Computed values

At the HSE level, GdGaO3 [C2/m] shows an E_f of -2.59 eV/atom.